Computed values

Ti2WSi2 [P4/mbm] by DFT-r2SCAN → closest Si–Si contact distance 2.37 Å, minimum titanium–silicon bond distance d_min 2.52 Å, minimum tungsten–silicon bond distance d_min 2.56 Å
NaTlIn2Br4 [P2/m] by r²SCAN+rVV10 → minimum sodium–bromine bond distance d_min 3.04 Å, minimum indium–bromine bond distance d_min 3.21 Å, minimum thallium–bromine bond distance d_min 3.23 Å
Ag2FeTeO6 [P21/c] by r²SCAN+U → minimum tellurium–oxygen bond distance d_min 1.91 Å, minimum iron–oxygen bond distance d_min 1.95 Å, minimum silver–oxygen bond distance d_min 2.27 Å
HP-potassium triborate by DFT-r2SCAN → minimum boron–oxygen bond distance d_min 1.37 Å, minimum potassium–oxygen bond distance d_min 2.64 Å
TaSe4At [P-1] by r²SCAN+rVV10 → closest Se–Se contact distance 2.49 Å, minimum tantalum–selenium bond distance d_min 2.63 Å, minimum selenium–astatine bond distance d_min 3.03 Å
FeNi14Sb [P4/mmm] by DFT-r2SCAN → closest Ni–Ni contact distance 2.43 Å, minimum iron–nickel bond distance d_min 2.52 Å, minimum nickel–antimony bond distance d_min 2.52 Å
Ni4CuSb [C2/m] by DFT-r2SCAN → closest Ni–Ni contact distance 2.49 Å, minimum nickel–copper bond distance d_min 2.52 Å, minimum nickel–antimony bond distance d_min 2.56 Å
Ti6MoAl3 [P21/m] by DFT-r2SCAN → minimum titanium–molybdenum bond distance d_min 2.62 Å, minimum titanium–aluminum bond distance d_min 2.71 Å, closest Ti–Ti contact distance 2.80 Å
Sc6Ni5Pt [Cmmm] by DFT-r2SCAN → minimum scandium–nickel bond distance d_min 2.70 Å, minimum scandium–platinum bond distance d_min 2.77 Å
Sc5Ge4 [Pnma] by DFT-r2SCAN → closest Ge–Ge contact distance 2.65 Å, minimum scandium–germanium bond distance d_min 2.70 Å
Mg2Ir3Zn [P63/mmc] by DFT-r2SCAN → minimum iridium–zinc bond distance d_min 2.54 Å, closest Mg–Mg contact distance 2.89 Å
Tl3LaY2S6 [C2/m] by r²SCAN+rVV10 → minimum yttrium–sulfur bond distance d_min 2.75 Å, minimum lanthanum–sulfur bond distance d_min 2.87 Å, minimum thallium–sulfur bond distance d_min 3.17 Å
Am(BF4)2 [C2/m] by DFT-r2SCAN → minimum boron–fluorine bond distance d_min 1.39 Å, minimum americium–fluorine bond distance d_min 2.58 Å
Sr2Ir3CuGe4 [P-4m2] by DFT-r2SCAN → minimum iridium–germanium bond distance d_min 2.50 Å, minimum copper–germanium bond distance d_min 2.51 Å, minimum strontium–iridium bond distance d_min 3.31 Å
Zr2Mn3Sn [P63/mmc] by DFT-r2SCAN → closest Mn–Mn contact distance 2.58 Å, minimum manganese–tin bond distance d_min 2.72 Å, minimum zirconium–manganese bond distance d_min 3.02 Å
PbMg(SO4)2 [C2/m] by DFT-r2SCAN → minimum sulfur–oxygen bond distance d_min 1.45 Å, minimum magnesium–oxygen bond distance d_min 2.00 Å, minimum lead–oxygen bond distance d_min 2.61 Å